Calculated properties

Ti6Ni7Al16 [Fm-3m], neutral Al vacancy (12-fold site), 29-atom cell, from the pure elements by PBEsol → formation energy 2.37 eV
InIr4Sb3Sr2 [P-4m2], neutral V_Sb defect (5-fold site), 40-atom cell, chemical potentials of the pure elements by PBEsol → formation energy 3.54 eV
Ba4PdZn3 [Pmm2], neutral Zn vacancy (site 1 of 3), 32-atom cell, from the pure elements by PBEsol → formation energy 0.56 eV
C4Hf2NbTa [I4/mmm], neutral V_Hf defect, 32-atom cell, chemical potentials of the pure elements by rVV10 (remark: doubtful: it includes the strain energy of another functional's geometry) → formation energy 6.08 eV
BaTiH4 [R-3m], neutral Ba vacancy, 42-atom cell, from the pure elements by OFR2 (remark: doubtful: it includes the strain energy of another functional's geometry) → formation energy -2.72 eV
Mg2Zr4CN [P-3m1], neutral N vacancy, 32-atom cell, from the pure elements by r2SCAN → formation energy 4.19 eV
ZrTi3Fe4 [P4/mmm], neutral Zr-on-Fe antisite, 32-atom cell, from the pure elements by MACE-MPA-0 (machine-learned potential) → formation energy 2.75 eV
Cu4Ge3SnSr2 [P-4m2], neutral V_Sn defect, 40-atom cell, chemical potentials of the pure elements by LDA (remark: doubtful: it includes the strain energy of another functional's geometry) → formation energy 1.77 eV
α-CTa2, neutral V_Ta defect, 27-atom simulation cell, Ta-rich chemical potentials by r2SCAN → formation energy 5.24 eV
CaZn11 [I4_1/amd], neutral V_Zn defect (site 1 of 3), 24-atom simulation cell, Ca-rich chemical potentials by LDA (remark: doubtful: it includes the strain energy of another functional's geometry) → formation energy 1.39 eV
Ba9In4 [P-1], neutral In vacancy, 26-atom cell, In-rich by PET-OMat-S (machine-learned potential) → formation energy 1.18 eV
alpha-NbO2, neutral V_Nb defect (site 2 of 2), 48-atom simulation cell, O-rich chemical potentials by HSE06 (remark: doubtful: it includes the strain energy of another functional's geometry) → formation energy -4.39 eV
Ba2NaO9Ta3 [P-3m1], neutral V_Ta defect (site 1 of 2), 30-atom cell, chemical potentials of the pure elements by r2SCAN → formation energy 5.25 eV
Hf2TiNi4Ge4 [Immm], neutral Ti-on-Ni antisite, 33-atom cell, from the pure elements by HSE06 (remark: doubtful: it includes the strain energy of another functional's geometry) → formation energy 1.77 eV
Cd3SeTe2 [Cm], neutral V_Se defect (site 2 of 2), 36-atom cell, chemical potentials of the pure elements by r2SCAN+rVV10 → formation energy 3.04 eV
GeHfO4 [P2_12_12], neutral O_i defect, 24-atom cell, chemical potentials of the pure elements by r2SCAN → formation energy 2.20 eV
Al5Co [I4/mcm], neutral Al_Co defect, 24-atom simulation cell, Co-rich chemical potentials by LDA (remark: doubtful: it includes the strain energy of another functional's geometry) → formation energy 3.26 eV
Be2Hf [P6/mmm], neutral V_Hf defect, 36-atom simulation cell, Hf-rich chemical potentials by r2SCAN → formation energy 4.84 eV
Co2FeGa4 [I4/mmm], neutral Co_Fe defect, 28-atom cell, chemical potentials of the pure elements by r2SCAN (remark: doubtful) → formation energy -0.27 eV
Ag2BiCs4P [Amm2], neutral Ag_Bi defect, 32-atom cell, chemical potentials of the pure elements by PBEsol → formation energy 2.38 eV
Zr3TaSi2 [Fmm2], neutral Ta vacancy, 36-atom cell, from the pure elements by LDA (remark: doubtful: it includes the strain energy of another functional's geometry) → formation energy 3.81 eV
Ba6S5Te [C2/m], neutral H_i defect, 36-atom cell, chemical potentials of the pure elements by PBEsol → formation energy 1.41 eV
LaZn3Si [I4mm], neutral Zn vacancy (4-fold site), 25-atom cell, from the pure elements by r2SCAN+SOC (remark: doubtful: it includes the strain energy of another functional's geometry) → formation energy 1.37 eV
AlHfNiPd [P-3m1], neutral Al_i defect, 32-atom cell, chemical potentials of the pure elements by rev-vdW-DF2 (remark: doubtful: it includes the strain energy of another functional's geometry) → formation energy 0.37 eV
MnNi4P3Y2 [P-4m2], neutral N_i defect, 40-atom cell, chemical potentials of the pure elements by PBEsol → formation energy 0.86 eV
GaIrRhTi [I-4m2], neutral Rh_Ti defect, 32-atom cell, chemical potentials of the pure elements by PBEsol → formation energy 2.24 eV
Si6Ge5Sn [P-4m2], neutral Sn-on-Ge antisite (site 1 of 3), 24-atom cell, from the pure elements by MACE-MPA-0 (machine-learned potential) → formation energy 0.46 eV
Mo2AsP [P-6m2], neutral P vacancy, 36-atom cell, from the pure elements by PBEsol → formation energy 3.72 eV
ordered Si0.5Ge0.5 [R3m], neutral Si_Ge defect (site 4 of 8), 48-atom simulation cell, Si-rich chemical potentials by HSE06 (remark: doubtful: it includes the strain energy of another functional's geometry) → formation energy 0.01 eV
B2PV5 [I4/mcm], neutral Vac_P defect, 32-atom cell, chemical potentials of the pure elements by r2SCAN → formation energy 6.21 eV
Ca4ZnSn2 [R-3m], neutral Sn-on-Zn antisite, 28-atom cell, from the pure elements by PET-OMAD-S (machine-learned potential) → formation energy 0.01 eV
PtSiY2 [Amm2], neutral V_Pt defect, 24-atom cell, chemical potentials of the pure elements by SevenNet-0 (machine-learned potential) → formation energy 2.71 eV